Crystal; Case; Theory; Remark; Zn 2p binding energy relative to the average for zinc in the defect-free film [eV]
amorphous InGaZnO4; "Zn atom (neighbours O at 1.92, 1.94, 2.01 and 2.04 Å; nearest metal Ga at 3.24 Å; 2.35 Å from the defect) at an O vacancy (charge +2; the missing O was bonded to 1 In, 1 Ga and 2 Zn; nearest metals Zn at 2.2 Å, Zn at 2.4 Å, In at 2.4 Å, Ga at 3.0 Å and In at 3.6 Å)"; r²SCAN ΔSCF; "not checked against measurements; a learned potential made the glass; includes a lasting rearrangement of the glass; without the cell's charged background, about 0.2 eV higher per unit of positive charge"; -0.35